First-principles data

compound	symmetry	case	theory	remark	ionization energy [eV]
Na2LiPSe4	I-4	(100) surface, 14.2 Å film	AM05	-	5.34
MoSSe	R3m	two-dimensional structure, 4 layers	r2SCAN+D3(BJ)+SOC	doubtful	4.62
Cu2CdGeSSe3	Cm	(010) surface, 8.0 Å film	HSEsol	-	6.15
(010)-oriented ordered CdS$_{0.25}$Se$_{0.75}$ surface	C2/m	3.9 Å film	PBEsol	-	5.25